## SrIn₂As₂ in P6₃/mmc, hexagonal, absolute temperature 300 K
r²SCAN+rVV10 results
median free path of the heat carriers: 37 nm
median heat-carrier speed: 2.0 km/s
median lifetime of heat-carrying phonons: 21 ps

## BaMgCoF₆ in C2/c, monoclinic
r²SCAN+U results
volume: 15 Å3/atom

## monoclinic cobalt monogermanide, absolute temperature 300 K
DFT (r2SCAN) results
remark: metallic, and in good metals electrons carry most of the heat; the lattice part leaves out scattering by electrons, so may be too high
κel at room temperature from the Wiedemann–Franz relation: 49 W/(m·K)
lattice thermal conductivity along the a axis within a single 100 nm grain: 2.5 W/(m·K)
intragranular κ_lat along the b axis (grain size 100 nm): 4.1 W/(m·K)
intragrain lattice thermal conductivity along c for a grain size of 100 nm: 3.6 W/(m·K)

## L12 yttrium trialuminide, conduction electrons
HSE06 + SOC results
Seebeck coefficient (1e+18 cm⁻³ doping, 900 K): 0 μV/K
Seebeck coefficient (1e+19 cm⁻³ doping, 900 K): 0 μV/K
Seebeck coefficient (1e+20 cm⁻³ doping, 900 K): 0 μV/K
Seebeck coefficient (1e+21 cm⁻³ doping, 900 K): 0 μV/K